* α-GeTe in R3m, interstitial Ar, with the pure elements as reservoirs: HSE06 (remark: a lower state may be missing; the guest may have taken a host atom's site; not checked against measurements) defect formation enthalpy with the Fermi energy at midgap 3.03 eV, lowest-formation-energy charge state at midgap 0.00 e, E_form at the VBM (q = 0) 3.03 eV, E_form at the VBM (q = -2) 4.01 eV
* diamond cubic Si in Fd3̄m, substitutional bismuth (BiSi), each chemical potential set to the energy per atom of the pure element: HSE06 (remark: not checked against measurements) defect formation enthalpy with the Fermi energy at midgap 1.37 eV, lowest-formation-energy charge state at midgap 1 e, E_form at the VBM (q = +1) 0.80 eV
* 2H-WSe₂, tungsten-site beryllium (BeW), each chemical potential set to the energy per atom of the pure element: r2SCAN+rVV10 with HSE06 band edges (remark: a lower state may be missing; not checked against measurements) defect formation enthalpy with the Fermi energy at midgap 3.60 eV, lowest-formation-energy charge state at midgap -1 e
* wurtzite CdSe, selenium-site nitrogen (NSe), each chemical potential set to the energy per atom of the pure element: r2SCAN+rVV10 with HSE06 band edges (remark: not checked against measurements) defect formation enthalpy with the Fermi energy at midgap 3.50 eV, lowest-formation-energy charge state at midgap -1 e
* rock-salt MgO, zinc interstitial (Znᵢ), each chemical potential set to the energy per atom of the pure element: r2SCAN with HSE06 band edges (remark: a lower state may be missing; not checked against measurements) defect formation enthalpy with the Fermi energy at midgap 7.11 eV, lowest-formation-energy charge state at midgap 2 e
* ordered Sc₀.₁₂₅Al₀.₈₇₅N in Cm, scandium-site lanthanum (LaSc), chemically ordered alloy, elemental reservoirs (Δμi = 0 for all species): r2SCAN with HSE06 band edges (remark: not checked against measurements) defect formation enthalpy with the Fermi energy at midgap 3.54 eV, lowest-formation-energy charge state at midgap 0.00 e
* wurtzite CdS, sulfur-site fluorine (FS), each chemical potential set to the energy per atom of the pure element: rev-vdW-DF2 with HSE06 band edges (remark: not checked against measurements) defect formation enthalpy with the Fermi energy at midgap -1.70 eV, lowest-formation-energy charge state at midgap 1 e
* YAl₃N₄ in Cm, yttrium-site ruthenium (RuY), chemically ordered alloy, elemental reservoirs (Δμi = 0 for all species): rev-vdW-DF2 with HSE06 band edges (remark: not checked against measurements) defect formation enthalpy with the Fermi energy at midgap 4.12 eV, lowest-formation-energy charge state at midgap 1 e
* wurtzite AlN in P63mc, Mo on Al's site, with the pure elements as reservoirs: rev-vdW-DF2 with HSE06 band edges (remark: not checked against measurements) defect formation enthalpy with the Fermi energy at midgap 4.94 eV, lowest-formation-energy charge state at midgap 1 e
* 3R-MoS2 in R3m, interstitial Mg, with the pure elements as reservoirs: r2SCAN+rVV10 with HSE06 band edges (remark: a lower state may be missing; not checked against measurements) defect formation enthalpy with the Fermi energy at midgap -0.35 eV, lowest-formation-energy charge state at midgap 2 e
* Cu2O in Pn-3m, Gd on Cu's site, with the pure elements as reservoirs: rev-vdW-DF2 with HSE06 band edges (remark: not converged with the cell's size; the guest's 4f shell is frozen; not checked against measurements) defect formation enthalpy with the Fermi energy at midgap -2.82 eV, lowest-formation-energy charge state at midgap 2 e
* cubic GaP, gallium-site cobalt (CoGa), each chemical potential set to the energy per atom of the pure element: HSE06 (remark: a hybrid suits this metal reservoir poorly; not checked against measurements) defect formation enthalpy with the Fermi energy at midgap 0.44 eV, lowest-formation-energy charge state at midgap -1 e, E_form at the VBM (q = 0) 1.33 eV, E_form at the VBM (q = -1) 1.57 eV, E_form at the VBM (q = -2) 3.79 eV